Computed values

Au3Cd2 (#139) (cell parameters taken from Au3Ag2) was studied in DFT-LDA, where its density of electronic states g(E) within roughly 0.2 eV on either side of the Fermi level equals 0.293 states/eV per atom.

Within HSEsol, NiSn (P63/mmc) (+1.5% uniaxial strain along [0001]) is found to have a density of electronic states g(E) within roughly 0.2 eV on either side of the Fermi level of 0.388 states/eV per atom, an avg. Fermi velocity v_F of 9.439 10⁵ m/s, an E_strained − E_unstrained of 1.697 meV/atom and a uniaxial stress (+ tensile, − compressive) of 2.089 GPa.

Within MS2, MgSc2Al (#225) is found to have a density of electronic states g(E) within roughly 0.2 eV on either side of the Fermi level of 0.587 states/eV per atom and an avg. Fermi velocity v_F of 3.553 10⁵ m/s.

Within HSE, Mg5PdSn (#123) is found to have a density of electronic states g(E) within roughly 0.2 eV on either side of the Fermi level of 0.221 states/eV per atom.